Computed values

According to GGA-PBEsol, the (100) surface of KLi2PS4 (space group I-42m) (thickness t = 6.5 Å) has an ionization potential of 5.46 eV.
At the LDA level, the (010) surface of β-Ga2Se3 (thickness t = 5.8 Å) shows an ionization potential of 5.63 eV.
According to GGA-PBEsol, the (110) surface of zinc blende SiGe (H-passivated thin film, t = 5.9 Å) has an ionization potential of 4.68 eV.
At the HSE level, the (110) surface of zinc blende BP (space group F-43m) (thickness t = 20.8 Å) shows an ionization potential of 5.92 eV.
Experiment gives TiO2 (anatase, I41/amd) an ionisation energy of 7.3 eV (valence band maximum relative to vacuum). At the GGA-PBE level, the (110) surface of anatase TiO2 (space group I41/amd) (6.7 Å film) shows an ionization potential of 6.54 eV.
At the r²SCAN level, the (100) surface of HfSnO4 (space group Cmmm) (6.8 Å film) shows an ionization potential of 8.00 eV.
Experiment gives the (110) surface of InP (F-43m) an ionisation energy of 5.69 eV (zincblende, (110) face, 300 K, photoemission). According to GGA-PBEsol, the (110) surface of zinc-blende InP (space group F-43m) (6.2 Å film) has an ionization potential of 5.21 eV.
According to GGA-PBE, the (11-20) surface of PbSiGe2 (space group R3m) (thickness t = 4.2 Å) has an ionization potential of 4.55 eV.
According to r²SCAN, the (111) surface of Ge-I (H-passivated thin film, t = 16.4 Å) has an ionization potential of 4.49 eV.
According to optB86b-vdW, a two-dimensional structure of WSSe (space group R3m) (1-layer) (remark: doubtful) has an ionization potential of 5.22 eV.
According to GGA-PBEsol, the (100) surface of KCdSb (space group P4/nmm) (thickness t = 9.6 Å) has an ionization potential of 3.22 eV.
At the vdW-DF-C09 level, the (001) surface of LaYO3 (space group C2/m) (11.4 Å film) shows an ionization potential of 4.93 eV.
According to PBEsol+D3(BJ), a two-dimensional structure of Bi4Sb2Te9 has an ionization potential of 5.22 eV.
At the HSE level, the (100) surface of Pb3S2Se (space group C2/m) (thickness t = 19.3 Å) shows an ionization potential of 4.86 eV.
According to rev-vdW-DF2, a sheet of WMoS3Se (space group Cm) (2 layers) (remark: doubtful) has an ionization potential of 5.89 eV.
According to GGA-PBE, the (11-20) surface of CdPbSSe (space group R3m) (thickness t = 6.1 Å) has an ionization potential of 5.07 eV.
At the LDA level, the (100) surface of Li2Sr2CTe (space group Pmn2_1) (thickness t = 6.2 Å) shows an ionization potential of 3.06 eV.
According to HSE, the (001) surface of cubic RbBH4 (space group F-43m) (thickness t = 17.4 Å) has an ionization potential of 7.50 eV.
According to LDA, the (11-20) surface of ScZnAlO4 (space group R3m) (thickness t = 6.5 Å) has an ionization potential of 5.61 eV.
At the GGA-PBEsol level, the (110) surface of CoNbO4 (space group C2/m) (thickness t = 3.6 Å) shows an ionization potential of 5.96 eV.
According to r²SCAN, the (010) surface of BAlN2 (space group Pmn2_1) (thickness t = 10.1 Å) has an ionization potential of 4.80 eV.
At the RPBE level, the (001) surface of rutile HfO2 (thickness t = 9.6 Å) shows an ionization potential of 5.62 eV.
According to GGA-PBE, the (11-20) surface of CdHgTe2 (space group R3m) (thickness t = 9.4 Å) has an ionization potential of 5.15 eV.
According to GGA-PBE, the (001) surface of trirutile-type MgTa2O6 (thickness t = 18.4 Å) has an ionization potential of 7.63 eV.